Simulation summary

amorphous In-Ga-Zn oxide (In:Ga:Zn = 2:3:1), O atom (bonded to 2 In and 1 Ga; 2.85 Å from the defect) at interstitial H (charge -1; as H on metal; nearest metals Ga at 1.7 Å, Zn at 1.7 Å, Ga at 2.5 Å, In at 3.5 Å and In at 3.6 Å)
functional: DFT-r2SCAN
remark: such values missed their lab check; a learned potential made the glass; usually not the lowest form at this charge; includes a lasting rearrangement of the glass
¹⁷O quadrupolar coupling constant C_Q: 5.24 MHz
electric-field-gradient (EFG) asymmetry η: 0.18

amorphous In-Ga-Zn oxide (In:Ga:Zn = 1:4:1), O atom (bonded to 2 In and 1 Ga; 3.80 Å from the defect) at interstitial H (charge +1; as a hydroxyl; nearest metals Ga at 2.3 Å, Ga at 2.6 Å, In at 2.7 Å, Zn at 3.0 Å and Ga at 3.2 Å)
functional: LAK on r²SCAN geometries
remark: such values missed their lab check; a learned potential made the glass
¹⁷O quadrupolar coupling constant C_Q: 5.25 MHz

amorphous indium-zinc oxide (1:3 In:Zn), O atom (bonded to 1 In and 3 Zn; 3.24 Å from the defect) at an O vacancy (charge 0; the missing O was bonded to 4 Zn; nearest metals Zn at 1.6 Å, Zn at 1.8 Å, Zn at 1.9 Å, Zn at 2.1 Å and Zn at 3.5 Å)
functional: LAK on r²SCAN geometries
remark: such values missed their lab check; a learned potential made the glass
¹⁷O quadrupolar coupling constant C_Q: 2.49 MHz

amorphous 10:1:1 indium-gallium-zinc oxide, O atom (bonded to 3 In; 3.88 Å from the defect) at interstitial H (charge -1; as a hydroxyl; nearest metals In at 2.6 Å, In at 2.6 Å, In at 2.7 Å, In at 2.8 Å and In at 3.1 Å)
functional: LAK on r²SCAN geometries
remark: such values missed their lab check; a learned potential made the glass; it may ionize in a larger cell; metals trap two of the electrons, and in HSE06 such forms are almost never as stable as charge +1
¹⁷O quadrupolar coupling constant C_Q: 4.31 MHz

amorphous indium-gallium oxide (1:5 In:Ga), O atom (bonded to 3 Ga; 3.56 Å from the defect) at an O vacancy holding two H (charge 0; as two H on metals; the missing O was bonded to 1 In and 2 Ga; nearest metals Ga at 2.0 Å, In at 2.0 Å, Ga at 2.4 Å, Ga at 3.0 Å and Ga at 3.2 Å)
functional: LAK on r²SCAN geometries
remark: such values missed their lab check; a learned potential made the glass
¹⁷O quadrupolar coupling constant C_Q: 4.49 MHz

amorphous gallium-zinc oxide (1:5 Ga:Zn), O atom (bonded to 4 Zn; 2.89 Å from the defect) at an O vacancy holding two H (charge 0; as two H on metals; the missing O was bonded to 2 Ga and 1 Zn; nearest metals Ga at 1.8 Å, Zn at 2.0 Å, Ga at 2.8 Å, Zn at 3.2 Å and Zn at 3.3 Å)
functional: DFT-r2SCAN
remark: such values missed their lab check; a learned potential made the glass; includes a lasting rearrangement of the glass; the sign means little, as η is near 1
¹⁷O quadrupolar coupling constant C_Q: 1.10 MHz
electric-field-gradient (EFG) asymmetry η: 0.94

amorphous 1:3:6 indium-gallium-zinc oxide, O atom (bonded to 1 In and 3 Zn at 1.95 to 2.16 Å), defect-free, quenched sample 5
functional: HSE06 on r²SCAN geometries
remark: such values missed their lab check; a learned potential made the glass
¹⁷O quadrupolar coupling constant C_Q: 2.16 MHz

amorphous indium-zinc oxide (1:1 In:Zn), O atom (bonded to 1 In and 3 Zn; 2.91 Å from the defect) at interstitial H (charge -1; as H on metal; nearest metals Zn at 1.6 Å, Zn at 1.6 Å, In at 2.9 Å, In at 2.9 Å and In at 3.2 Å)
functional: DFT-r2SCAN
remark: such values missed their lab check; a learned potential made the glass; usually not the lowest form at this charge; includes a lasting rearrangement of the glass
¹⁷O quadrupolar coupling constant C_Q: -2.25 MHz
electric-field-gradient (EFG) asymmetry η: 0.88

amorphous Ga2O3, O atom (neighbours Ga at 1.90 Å (which has 4 O), Ga at 1.93 Å (4 O), Ga at 1.96 Å (5 O); 2.3 Å from the defect) at an O vacancy holding one H (charge +1; as H on metal; the missing O was bonded to 3 Ga; nearest metals Ga at 1.9 Å, Ga at 1.9 Å, Ga at 2.2 Å, Ga at 3.2 Å and Ga at 3.4 Å)
functional: HSE06 on r²SCAN geometries
remark: such values missed their lab check; a learned potential made the glass
¹⁷O quadrupolar coupling constant C_Q: 5.13 MHz
electric-field-gradient (EFG) asymmetry η: 0.26

low-density amorphous InGaZnO$_4$ (5.24 g/cm³), O atom (bonded to 1 In, 1 Ga and 1 Zn; 3.13 Å from the defect) at an O vacancy with one H 2.8 Å away (charge -1; as H on metal; the missing O was bonded to 2 Ga and 2 Zn; the metals nearest to the vacant site are Ga at 1.5 Å, Ga at 1.6 Å, Zn at 2.5 Å, Zn at 2.8 Å and Ga at 3.6 Å)
functional: HSE06 on r²SCAN geometries
remark: such values missed their lab check; a learned potential made the glass; metals trap two of the electrons, and in HSE06 such forms are almost never as stable as charge +1
¹⁷O quadrupolar coupling constant C_Q: -5.82 MHz

amorphous indium-zinc oxide (5:1 In:Zn), O atom (bonded to 3 In and 1 Zn; 2.96 Å from the defect) at an O vacancy with one H 2.8 Å away (charge -1; as H on metal; the missing O was bonded to 3 In; the metals nearest to the vacant site are In at 1.5 Å, In at 1.9 Å, In at 2.3 Å, In at 2.8 Å and In at 3.4 Å)
functional: LAK on r²SCAN geometries
remark: such values missed their lab check; a learned potential made the glass; metals trap two of the electrons, and in HSE06 such forms are almost never as stable as charge +1
¹⁷O quadrupolar coupling constant C_Q: -2.66 MHz

amorphous indium-gallium oxide (1:1 In:Ga), O atom (bonded to 3 In and 1 Ga; 3.06 Å from the defect) at an O vacancy holding one H (charge +1; as H on metal; the missing O was bonded to 1 In and 2 Ga; nearest metals Ga at 1.6 Å, In at 2.2 Å, Ga at 2.8 Å, In at 3.4 Å and Ga at 3.6 Å)
functional: LAK on r²SCAN geometries
remark: such values missed their lab check; a learned potential made the glass; includes a lasting rearrangement of the glass
¹⁷O quadrupolar coupling constant C_Q: 1.90 MHz

amorphous In-Ga-Zn oxide (In:Ga:Zn = 3:2:1), O atom (bonded to 2 In, 1 Ga and 1 Zn; 3.34 Å from the defect) at an O vacancy (charge +2; the missing O was bonded to 2 In and 1 Ga; nearest metals Ga at 2.1 Å, In at 2.4 Å, In at 2.4 Å, In at 3.5 Å and Ga at 3.7 Å)
functional: HSE06 on r²SCAN geometries
remark: such values missed their lab check; a learned potential made the glass
¹⁷O quadrupolar coupling constant C_Q: 3.60 MHz

amorphous indium-zinc oxide (1:2 In:Zn), O atom (bonded to 4 In; 2.49 Å from the defect) at an O vacancy holding one H (charge +1; as H on metal; the missing O was bonded to 2 In and 2 Zn; nearest metals Zn at 1.9 Å, In at 2.1 Å, In at 2.2 Å, Zn at 2.7 Å and Zn at 3.4 Å)
functional: DFT-r2SCAN
remark: such values missed their lab check; a learned potential made the glass; includes a lasting rearrangement of the glass
¹⁷O quadrupolar coupling constant C_Q: 2.90 MHz
electric-field-gradient (EFG) asymmetry η: 0.26

amorphous indium-gallium oxide (2:1 In:Ga), O atom (bonded to 2 In and 1 Ga; 1.52 Å from the defect) at an O vacancy holding two H (charge +2; as one H on metal and a hydroxyl; the missing O was bonded to 1 In and 2 Ga; nearest metals Ga at 1.8 Å, Ga at 2.0 Å, In at 2.6 Å, In at 3.3 Å and In at 3.3 Å)
functional: HSE06 on r²SCAN geometries
remark: such values missed their lab check; a learned potential made the glass; includes a lasting rearrangement of the glass; the sign means little, as η is near 1
¹⁷O quadrupolar coupling constant C_Q: 4.21 MHz

amorphous In-Ga-Zn oxide (In:Ga:Zn = 4:1:1), O atom (bonded to 4 In; 2.75 Å from the defect) at interstitial H (charge -1; as a hydroxyl; nearest metals Zn at 2.5 Å, In at 2.5 Å, In at 2.7 Å, In at 2.8 Å and In at 3.0 Å)
functional: HSE06 on r²SCAN geometries
remark: such values missed their lab check; a learned potential made the glass; metals trap two of the electrons, and in HSE06 such forms are almost never as stable as charge +1; includes a lasting rearrangement of the glass
¹⁷O quadrupolar coupling constant C_Q: -1.65 MHz

amorphous gallium-zinc oxide (5:1 Ga:Zn), O atom (bonded to 3 Ga and 1 Zn at 1.83 to 2.13 Å), defect-free, quenched sample 6
functional: DFT-r2SCAN
remark: such values missed their lab check; a learned potential made the glass
¹⁷O quadrupolar coupling constant C_Q: -2.22 MHz
electric-field-gradient (EFG) asymmetry η: 0.64

amorphous In-Ga oxide (In:Ga = 3:1), O atom (bonded to 2 In and 1 Ga; 3.19 Å from the defect) at an O vacancy holding two H (charge 0; as two H on metals; the missing O was bonded to 2 In and 2 Ga; nearest metals Ga at 1.8 Å, In at 2.3 Å, Ga at 2.5 Å, In at 2.6 Å and Ga at 3.5 Å)
functional: HSE06 on r²SCAN geometries
remark: such values missed their lab check; a learned potential made the glass
¹⁷O quadrupolar coupling constant C_Q: 6.75 MHz

amorphous 1:1:2 indium-gallium-zinc oxide, O atom (bonded to 2 Ga and 1 Zn; 3.52 Å from the defect) at an O vacancy (charge +2; the missing O was bonded to 2 Ga and 1 Zn; nearest metals Zn at 2.6 Å, Ga at 2.9 Å, Ga at 3.0 Å, Zn at 3.1 Å and Zn at 3.2 Å)
functional: HSE06 on r²SCAN geometries
remark: such values missed their lab check; a learned potential made the glass; includes a lasting rearrangement of the glass
¹⁷O quadrupolar coupling constant C_Q: 4.91 MHz

amorphous gallium-zinc oxide (2:1 Ga:Zn), O atom (bonded to 2 Ga; to 2 Ga and 1 Zn without the defect; 1.60 Å from the defect) at interstitial H (charge +1; as a hydroxyl; nearest metals Ga at 2.3 Å, Ga at 2.5 Å, Ga at 2.5 Å, Ga at 2.7 Å and Zn at 2.8 Å)
functional: DFT-r2SCAN
remark: such values missed their lab check; a learned potential made the glass; includes a lasting rearrangement of the glass; the sign means little, as η is near 1
¹⁷O quadrupolar coupling constant C_Q: 3.70 MHz
electric-field-gradient (EFG) asymmetry η: 0.94

amorphous In-Zn oxide (In:Zn = 1:5), O atom (bonded to 4 Zn; 3.10 Å from the defect) at an O vacancy holding two H (charge +2; as one H on metal and a hydroxyl; the missing O was bonded to 4 Zn; nearest metals Zn at 1.7 Å, Zn at 2.0 Å, Zn at 2.2 Å, Zn at 2.6 Å and In at 3.1 Å)
functional: HSE06 on r²SCAN geometries
remark: such values missed their lab check; a learned potential made the glass; includes a lasting rearrangement of the glass
¹⁷O quadrupolar coupling constant C_Q: 3.29 MHz

amorphous indium-zinc oxide (2:1 In:Zn), O atom (bonded to 3 In at 2.07 to 2.16 Å), defect-free, quenched sample 7
functional: DFT-r2SCAN
remark: such values missed their lab check; a learned potential made the glass
¹⁷O quadrupolar coupling constant C_Q: 3.43 MHz
electric-field-gradient (EFG) asymmetry η: 0.81

amorphous 1:2:1 indium-gallium-zinc oxide, O atom (bonded to 3 Ga; 2.77 Å from the defect) at an O vacancy (charge 0; the missing O was bonded to 2 Ga and 1 Zn; nearest metals Ga at 1.6 Å, Ga at 1.9 Å, Zn at 2.6 Å, Ga at 3.0 Å and Ga at 3.1 Å)
functional: LAK on r²SCAN geometries
remark: such values missed their lab check; a learned potential made the glass
¹⁷O quadrupolar coupling constant C_Q: 5.77 MHz

amorphous Ga-Zn oxide (Ga:Zn = 1:1), O atom (bonded to 2 Ga and 2 Zn; to 2 Ga and 1 Zn without the defect; 2.05 Å from the defect) at an O vacancy (charge +2; the missing O was bonded to 2 Ga and 1 Zn; nearest metals Ga at 1.7 Å, Ga at 2.0 Å, Zn at 2.3 Å, Ga at 2.6 Å and Ga at 2.7 Å)
functional: HSE06 on r²SCAN geometries
remark: such values missed their lab check; a learned potential made the glass
¹⁷O quadrupolar coupling constant C_Q: -2.81 MHz